crystal  space group  case  theory  remark  result  lab value
N on O's site in amorphous InGaZnO4 of low density (4.75 g/cm³)  -  at an O site originally bonded to Ga at 1.84 Å, In at 2.04 Å, In at 2.11 Å  HSE  a learned potential made the glass; not checked against measurements, and a related check on crystals missed; one site in one model  transition level above valence band (+1/-1) 1.38 eV  -
4H-SiC  P63mc  Be on Si's site, on the hexagonal site of Si, net spin 2 μB at charge 0 and 1 μB at charge -1  r²SCAN  the spin is unsure; this method missed its lab check  transition level above valence band (0/-1) 0.16 eV; transition level below conduction band (0/-1) 2.45 eV  SiC (phase not stated): defect level above the valence band 0.6 eV (for Be, acceptor, simplified-model analysis, Hall measurements), defect level above the valence band 0.42 eV (for Be, acceptor, simplified-model analysis, Hall measurements)
α-Al2O3  R-3c, No. 167  Sn on the Al site (Sn_Al)  G0W0 from r²SCAN + r²SCAN relaxation energies  the host's gap may be too narrow; not converged with the cell's size; not checked against measurements  transition level above valence band (+1/-1) 6.53 eV  -
C-type Y2O3  -  F on the O site complexed with F on the O site (F_O–F_O), lowest formation energy configuration for each q  HSE  not checked against measurements  transition level above valence band (0/-1) 5.25 eV; pressure coefficient of the transition level's height above the valence band (0/-1) 30 meV/GPa; pressure coefficient of the transition level's depth below the conduction band (0/-1) -1 meV/GPa  -
YAG (Y3Al5O12)  Ia-3d, No. 230  Sn on the Al site (Sn_Al), site 16a, first coordination shell 6 × O, average site–O distance 1.92 Å  HSE  the host's gap may be too narrow; this method missed its lab check  transition level above valence band (+1/-1) 5.44 eV; transition level below conduction band (+1/-1) 0.86 eV  -
rutile TiO2  P42/mnm, No. 136  Cu in an interstitial position (Cu_i)  DD-RSH-CAM  a lower state may be missing; less sure for a partly filled d or f shell; this method missed its lab check  transition level above valence band (+3/+2) 0.97 eV; transition level below conduction band (+3/+2) 3.10 eV; transition level above valence band (+2/0) 3.67 eV; transition level below conduction band (+2/0) 0.41 eV  -
GeSi3  P-4m2, No. 115  F in an interstitial position (F_i), chemically ordered alloy  DD-RSH-CAM  a lower state may be missing; this method missed its lab check  transition level above valence band (+1/-1) 0.66 eV; transition level below conduction band (+1/-1) 0.24 eV  -
ferroelectric LiTaO3  -  Ru on the Li site (Ru_Li)  HSE  less sure for a partly filled d or f shell; an unsure finite-size correction; the carriers may be the host's own; a charge may not be stable; the host's gap is unsure  transition level above valence band (+5/+4) 0.35 eV; transition level below conduction band (+5/+4) 5.13 eV  -
interstitial C inside the layer of free-standing monolayer InSe  -  -  rev-vdW-DF2  the same atoms are lower as another defect; such values missed their lab check  transition level above valence band (+1/0) 0.32 eV; transition level below conduction band (+1/0) 1.14 eV; transition level relative to the vacuum level (+1/0) -5.84 eV; transition level above valence band (0/-1) 1.48 eV; transition level below conduction band (0/-1) -0.02 eV; transition level relative to the vacuum level (0/-1) -4.68 eV  -
m-ZrO2  -  Ag on the Zr site (Ag_Zr), lowest formation energy configuration for each q  HSE  not checked against measurements  transition level above valence band (-2/-3) 2.80 eV; pressure coefficient of the transition level's height above the valence band (-2/-3) 31 meV/GPa; pressure coefficient of the transition level's depth below the conduction band (-2/-3) -34 meV/GPa  -
cubic diamond (C)  -  Br on a lattice site (Br_C)  HSE  the host's gap may be too narrow  transition level above valence band (0/-1) 4.16 eV; transition level below conduction band (0/-1) 1.14 eV  -
bixbyite In2O3  Ia-3, No. 206  Mo on the In site (Mo_In), 6-coordinate In site, mean In–O bond length 2.19 Å, spin-only moments 0 μB (charge +3) and 1 μB (charge +2)  DD-r²SCAN  -  transition level above valence band (+3/+2) 1.92 eV; transition level below conduction band (+3/+2) 1.60 eV  -